Simulation summary

Formula; Space group; Case; Method; Remark; Result
Y3RhSi3; P-1; silver-for-rhodium substitution (Ag_{Rh}), 1 out of 4; DFT-r2SCAN; -; substitution energy E_sub 1.81 eV
NaCaYF6; P3; neutral hydrogen interstitial (H_{i}), supercell size: 27 atoms; DFT-r2SCAN; -; "calculated widest band gap in the vicinity of the Fermi level 4.195 eV; calculated HOMO-LUMO gap 4.195 eV"
Ir2NiO6(001) surface; P4_2/mnm; 18.5 Å thin film; DFT-r2SCAN; doubtful; E_vac − E_F 5.70 eV
TiSn2Pt2Se10; P3m1; antimony-for-platinum substitution (Sb_{Pt}) (site 1 of 2), 1 out of 6; GAM; doubtful; "M_tot per cell 0.437 μB; highest spin magnetic moment among all atomic sites 0.053 μB"